{"formula": "SbOF3", "sg": "Imma", "xc": "r²SCAN+rVV10", "antimony 5s occupation number per atom": 0.7, "Sb 5s-band center vs. VBM (occupied states) [eV]": -8.23, "antimony 5p occupation number per atom": 0.9, "Sb 5p-band center vs. VBM (occupied states) [eV]": -4.99, "oxygen 2p occupation number per atom": 4.9, "O 2p-band center vs. VBM (occupied states) [eV]": -1.90}